* monoclinic ZnSe₃O₉ (space group #9): DFT (r2SCAN) mean electron mass 1.80 m_e
* monoclinic ordered RbBr₀.₂Cl₀.₈ (space group #12): r2SCAN+rVV10 mean electron mass 0.42 m_e
* monoclinic Sc₂Ti₄O₉ (space group #9): r2SCAN+U mean electron mass 6.20 m_e
* monoclinic CsKGeS₃ (space group #12): r2SCAN+rVV10 mean electron mass 1.20 m_e
* monoclinic PdGa₂Br₆Cl₂ (space group #12): r2SCAN+rVV10 mean electron mass 5.30 m_e
* monoclinic TlCuRuCl₆ (space group #4): r2SCAN+rVV10 mean electron mass 14.00 m_e
* MgRuNbO6 (space group P42nm): DFT (r2SCAN) mean electron mass 4.00 m_e
* orthorhombic BaCuPuTe₃ (space group #63): r2SCAN+rVV10 mean electron mass 5.60 m_e
* monoclinic (C₂H₆OS)(CHBr₃) (space group #9): r2SCAN+rVV10 mean electron mass 3.50 m_e
* orthorhombic ScSeAt (space group #59): r2SCAN+rVV10 mean electron mass 1.80 m_e
* tetragonal LaNpO₂Cl₂ (space group #99): DFT (r2SCAN) mean electron mass 5.50 m_e
* KCl5 (space group Cm): r2SCAN+rVV10 mean electron mass 2.80 m_e